Simulation summary

Q: What does PET-OMAD-S (machine-learned potential) give for CGe₄Si₅ (No. 119) (+1% biaxial strain in the (001) plane)?
A: The volume is 18.8 Å³ per atom.

Q: What does HSE06@PBE give for β-quartz GeO2 (P6222)?
A: The theoretical electronic band gap is 4.83 eV.
Experimentally, GeO2 (rutile, P42/mnm) has a band gap of 4.68 eV.

Task: estimate the LDA result for ordered Ta₀.₅Nb₀.₅P (No. 25) (-3% biaxial strain in the (001) plane).
Answer: theoretical electronic band gap 0.00 eV

Q: What does revTPSS give for Co₂V (No. 164)?
A: The total density of states (TDOS) at E_F is 1.444 states/eV per atom, the mean Fermi velocity ⟨v_F⟩ is 2.509 10⁵ m/s, the spin polarization near the Fermi level is -32.80 % and the highest spin moment of any atom is 1.043 μB.